| Crystal | Case | Theory | Remark | Result |
|---|---|---|---|---|
| amorphous Ga-Zn oxide (Ga:Zn = 1:2) | Zn atom (bonded to 4 O at 1.92 to 1.98 Å) (the lower in coupling of 2 such), defect-free, quenched sample 6 | r²SCAN with semicore states | such values missed their lab check; a learned potential made the glass | ⁶⁷Zn C_Q 7.7 MHz |
| non-crystalline In-Zn oxide of metal composition In:Zn = 1:5 | Zn atom (bonded to 3 O and 1 H; to 4 O without the defect; 1.89 Å from the defect) at an O vacancy holding two H (charge +2; as one H on metal and a hydroxyl; the missing O was bonded to 4 Zn; nearest metals Zn at 1.7 Å, Zn at 2.0 Å, Zn at 2.2 Å, Zn at 2.6 Å and In at 3.1 Å) | DFT-r2SCAN | such values missed their lab check; a learned potential made the glass; includes a lasting rearrangement of the glass | ⁶⁷Zn C_Q 27.2 MHz; EFG asymmetry parameter η 0.54 |
| amorphous Ga-Zn oxide (Ga:Zn = 1:5) | Zn atom (bonded to 4 O; 2.63 Å from the defect) at interstitial H (charge -1; as a hydroxyl; nearest metals Ga at 2.2 Å, Ga at 2.5 Å, Zn at 2.6 Å, Zn at 2.6 Å and Zn at 2.9 Å) | LAK on r²SCAN geometries | such values missed their lab check; a learned potential made the glass; it may ionize in a larger cell; metals trap two of the electrons, and in HSE06 such forms are almost never as stable as charge +1 | ⁶⁷Zn C_Q 7.4 MHz |
| amorphous In-Ga-Zn oxide (In:Ga:Zn = 2:1:3) | Zn atom (bonded to 4 O; 3.80 Å from the defect) at two interstitial H from a split H2 (charge 0; as one H on metal and a hydroxyl; the metals nearest to either H are Zn at 1.7 Å, Zn at 1.8 Å, Zn at 2.2 Å, In at 2.6 Å and In at 2.8 Å) | HSE06 on r²SCAN geometries | such values missed their lab check; a learned potential made the glass | ⁶⁷Zn C_Q 24.1 MHz |
| non-crystalline Ga-Zn oxide of metal composition Ga:Zn = 1:1 | Zn atom (bonded to 4 O; 2.56 Å from the defect) at interstitial H (charge -1; as a hydroxyl; nearest metals Zn at 2.2 Å, Zn at 2.3 Å, Ga at 2.4 Å, Ga at 2.5 Å and Zn at 2.6 Å) | HSE06 on r²SCAN geometries | such values missed their lab check; a learned potential made the glass; metals trap two of the electrons; includes a lasting rearrangement of the glass | ⁶⁷Zn C_Q 20.8 MHz |
| amorphous In-Zn oxide (In:Zn = 1:2) | Zn atom (neighbours O at 1.99, 2.08, 2.11 and 2.20 Å; H at 1.62 Å; nearest metal Zn at 3.05 Å; 1.62 Å from the defect) at an O vacancy holding two H (charge 0; as two H on metals; the missing O was bonded to 1 In and 3 Zn; nearest metals Zn at 1.8 Å, In at 1.8 Å, Zn at 2.2 Å, Zn at 2.7 Å and In at 3.2 Å) | LAK on r²SCAN geometries | such values missed their lab check; a learned potential made the glass | ⁶⁷Zn C_Q -23.0 MHz; EFG asymmetry parameter η 0.75 |
| amorphous In-Ga-Zn oxide (In:Ga:Zn = 5:1:6) | Zn atom (bonded to 4 O; 3.72 Å from the defect) at an O vacancy (charge 0; the missing O was bonded to 2 In and 2 Zn; nearest metals In at 1.6 Å, In at 1.9 Å, Zn at 2.3 Å, Zn at 2.7 Å and Zn at 2.9 Å) | DFT-r2SCAN | such values missed their lab check; a learned potential made the glass | ⁶⁷Zn C_Q -18.9 MHz; EFG asymmetry parameter η 0.65 |
| non-crystalline In-Zn oxide of metal composition In:Zn = 1:3 | Zn atom (bonded to 4 O; 3.91 Å from the defect) at interstitial H (charge -1; as a hydroxyl; nearest metals In at 2.5 Å, Zn at 2.5 Å, Zn at 2.6 Å, Zn at 2.6 Å and Zn at 2.7 Å) | DFT-r2SCAN | such values missed their lab check; a learned potential made the glass; it may ionize in a larger cell; metals trap two of the electrons, and in HSE06 such forms are almost never as stable as charge +1; includes a lasting rearrangement of the glass; the sign means little, as η is near 1 | ⁶⁷Zn C_Q -22.3 MHz; EFG asymmetry parameter η 0.93 |
| non-crystalline In-Zn oxide of metal composition In:Zn = 1:1 | Zn atom (bonded to 4 O; 3.67 Å from the defect) at an O vacancy holding one H (charge -1; as H on metal; the missing O was bonded to 1 In and 2 Zn; nearest metals Zn at 1.8 Å, In at 2.4 Å, Zn at 2.4 Å, In at 3.4 Å and Zn at 3.7 Å) | HSE06 on r²SCAN geometries | such values missed their lab check; a learned potential made the glass; it may ionize in a larger cell; metals trap two of the electrons, and in HSE06 such forms are almost never as stable as charge +1 | ⁶⁷Zn C_Q 17.6 MHz |
| amorphous In-Ga-Zn oxide (In:Ga:Zn = 1:3:6) | Zn atom (neighbours O at 1.86, 1.92, 1.98 and 1.99 Å; nearest metal Zn at 2.98 Å; 2.44 Å from the defect) at interstitial H (charge +1; as a hydroxyl; nearest metals Zn at 2.4 Å, Zn at 2.4 Å, Zn at 2.5 Å, Ga at 2.6 Å and Zn at 2.6 Å) | DFT-r2SCAN | such values missed their lab check; a learned potential made the glass | ⁶⁷Zn C_Q -20.0 MHz; EFG asymmetry parameter η 0.49 |
| amorphous indium gallium zinc oxide with an atomic ratio of In:Ga:Zn = 1:3:2 | Zn atom (bonded to 5 O; to 4 O without the defect; 2.34 Å from the defect) at interstitial H (charge -1; as a hydroxyl; nearest metals Zn at 2.3 Å, Zn at 2.4 Å, Ga at 2.6 Å, In at 2.6 Å and In at 3.0 Å) | HSE06 on r²SCAN geometries | such values missed their lab check; a learned potential made the glass; metals trap two of the electrons, and in HSE06 such forms are almost never as stable as charge +1 | ⁶⁷Zn C_Q -16.7 MHz |
| amorphous indium gallium zinc oxide with an atomic ratio of In:Ga:Zn = 2:1:2 | Zn atom (bonded to 4 O at 1.91 to 2.05 Å), sample 7, generated by quenching, no defect introduced | r²SCAN with semicore states | such values missed their lab check; a learned potential made the glass | ⁶⁷Zn C_Q -20.4 MHz |
| amorphous InGaZnO4 | Zn atom (bonded to 4 O; 3.46 Å from the defect) at an O vacancy with one H 3.5 Å away (charge -1; as H on metal; the missing O was bonded to 3 In and 1 Ga; the metals nearest to the vacant site are In at 1.6 Å, In at 1.8 Å, In at 2.2 Å, Zn at 3.5 Å and Ga at 3.6 Å) | LAK on r²SCAN geometries | such values missed their lab check; a learned potential made the glass; metals trap two of the electrons, and in HSE06 such forms are almost never as stable as charge +1 | ⁶⁷Zn C_Q -14.4 MHz |
| amorphous indium gallium zinc oxide with an atomic ratio of In:Ga:Zn = 2:3:1 | Zn atom (bonded to 4 O; 3.35 Å from the defect) at interstitial H (charge +1; as a hydroxyl; nearest metals Ga at 2.5 Å, In at 2.6 Å, Zn at 2.7 Å, In at 2.8 Å and Ga at 2.8 Å) | HSE06 on r²SCAN geometries | such values missed their lab check; a learned potential made the glass; the sign means little, as η is near 1 | ⁶⁷Zn C_Q -11.7 MHz |
| amorphous indium gallium zinc oxide with an atomic ratio of In:Ga:Zn = 1:2:1 | Zn atom (bonded to 5 O; 3.23 Å from the defect) at an O vacancy (charge 0; the missing O was bonded to 1 In, 1 Ga and 1 Zn; nearest metals Ga at 1.6 Å, Zn at 1.8 Å, In at 2.5 Å, Zn at 3.2 Å and Ga at 3.3 Å) | DFT-r2SCAN | such values missed their lab check; a learned potential made the glass | ⁶⁷Zn C_Q 21.6 MHz; EFG asymmetry parameter η 0.55 |
| non-crystalline In-Zn oxide of metal composition In:Zn = 2:1 | Zn atom (bonded to 4 O at 1.94 to 2.08 Å), sample 4, generated by quenching, no defect introduced | r²SCAN with semicore states | such values missed their lab check; a learned potential made the glass; the sign means little, as η is near 1 | ⁶⁷Zn C_Q 18.2 MHz |